{"compound": "Sc2PtB6", "space_group": "Pbam", "method": "r²SCAN", "interband ε2 (3 eV)": 12, "interband ε2 (5 eV)": 8.0}
{"compound": "Bi4Pt2Ba3", "space_group": "C2/m", "method": "r²SCAN+rVV10", "interband ε2 (0.5 eV)": 18, "interband ε2 (0.75 eV)": 12, "interband ε2 (1 eV)": 18, "interband ε2 (1.25 eV)": 20, "interband ε2 (1.5 eV)": 18, "interband ε2 (2 eV)": 17}
{"compound": "ZnRhBa2", "space_group": "P2_1/m", "method": "r²SCAN", "interband ε2 (3 eV)": 9.5, "interband ε2 (5 eV)": 2.5}
{"compound": "In3Mg8", "space_group": "C2/m", "method": "r²SCAN", "interband ε2 (3 eV)": 4.5, "interband ε2 (5 eV)": 0.94}
{"compound": "Ca3Cu2Au9", "space_group": "Immm", "method": "r²SCAN", "interband ε2 (0.5 eV)": 69, "interband ε2 (0.75 eV)": 68, "interband ε2 (1 eV)": 46, "interband ε2 (1.25 eV)": 29, "interband ε2 (1.5 eV)": 19, "interband ε2 (2 eV)": 11}
{"compound": "Pd8Cu2Si", "space_group": "C2/m", "method": "r²SCAN", "interband ε2 (3 eV)": 11, "interband ε2 (5 eV)": 5.4}
{"compound": "ZnNb3C2", "space_group": "P6_3/mmc", "method": "r²SCAN", "interband ε2 (3 eV)": 17, "interband ε2 (5 eV)": 9.1}
{"compound": "Ga2Pt2Rh", "space_group": "P-3m1", "method": "r²SCAN", "interband ε2 (0.5 eV)": 28, "interband ε2 (0.75 eV)": 21, "interband ε2 (1 eV)": 24, "interband ε2 (1.25 eV)": 27, "interband ε2 (1.5 eV)": 27, "interband ε2 (2 eV)": 20}